Crystal	Space group	Theory	Cell volume per atom [Å³ per atom]
SnMg2F6	P-62m	GGA-PBEsol	13.5